DFT results

Calculations on the Mössbauer signal from 151Eu nuclei in CsEuPSe4 [P2_1/m] with r2SCAN+rVV10 yield a Eu isomer shift relative to EuF3 of -12.3 mm/s, a signed quadrupole coupling constant (QCC) of Eu of -9.83 mm/s, a Vzz(Eu) of -7.82 ×10²¹ V/m² and an EFG asymmetry parameter η at the Eu site of 0.41.
With r2SCAN+rVV10, we obtain for the 151Eu Mössbauer spectrum of KEuZnTe3 [Cmcm] a Eu isomer shift relative to EuF3 of -5.8 mm/s, a signed quadrupole coupling constant (QCC) of Eu of -1.26 mm/s, a Vzz(Eu) of -1.00 ×10²¹ V/m² and an EFG asymmetry parameter η at the Eu site of 0.46.
Calculations on the 151Eu Mössbauer spectrum of EuPt4In [F-43m] with r²SCAN yield a Eu isomer shift relative to EuF3 of -6.6 mm/s and a signed quadrupole coupling constant (QCC) of Eu of 0.00 mm/s.
Calculations on the Mössbauer signal from 151Eu nuclei in K2EuNb6F18 [R-3] with r²SCAN yield a Eu isomer shift relative to EuF3 of -12.6 mm/s, a signed quadrupole coupling constant (QCC) of Eu of -1.18 mm/s, a Vzz(Eu) of -0.94 ×10²¹ V/m² and an EFG asymmetry parameter η at the Eu site of 0.00.
Calculations on the 151Eu Mössbauer spectrum of Eu2Pt2O7 [Fd-3m] with r²SCAN yield a Eu isomer shift relative to EuF3 of 1.6 mm/s.
With r²SCAN, we obtain for the 151Eu Mössbauer spectrum of Eu(OH)Br [C2/m] a Eu isomer shift relative to EuF3 of -13.3 mm/s, a signed quadrupole coupling constant (QCC) of Eu of 16.59 mm/s, a Vzz(Eu) of 13.2 ×10²¹ V/m² and an EFG asymmetry parameter η at the Eu site of 0.56.
Calculations on the Mössbauer signal from 151Eu nuclei in EuMg2H6 [P4/mmm] with r²SCAN yield a Eu isomer shift relative to EuF3 of -11.9 mm/s, a signed quadrupole coupling constant (QCC) of Eu of 0.31 mm/s, a Vzz(Eu) of 0.25 ×10²¹ V/m² and an EFG asymmetry parameter η at the Eu site of 0.00.
With r²SCAN, we obtain for the Mössbauer signal from 151Eu nuclei in EuRuO4 [Pbcn] a Eu isomer shift relative to EuF3 of -0.1 mm/s.
With r²SCAN, we obtain for the Mössbauer signal from 151Eu nuclei in EuPd2In7 [I4/mmm] a Eu isomer shift relative to EuF3 of -8.8 mm/s, a signed quadrupole coupling constant (QCC) of Eu of 2.50 mm/s, a Vzz(Eu) of 1.99 ×10²¹ V/m² and an EFG asymmetry parameter η at the Eu site of 0.02.
With r²SCAN, we obtain for the Mössbauer signal from 151Eu nuclei in EuAuAs [P6_3/mmc] a Eu isomer shift relative to EuF3 of -11.4 mm/s, a signed quadrupole coupling constant (QCC) of Eu of -0.46 mm/s, a Vzz(Eu) of -0.37 ×10²¹ V/m² and an EFG asymmetry parameter η at the Eu site of 0.00.
Calculations on the 151Eu Mössbauer spectrum of Eu2F5 [C2/c] with r²SCAN yield a Eu isomer shift relative to EuF3 of -6.9 mm/s.
Calculations on the 151Eu Mössbauer spectrum of EuRuTeO6 [P-31c] with r²SCAN yield a Eu isomer shift relative to EuF3 of -6.1 mm/s.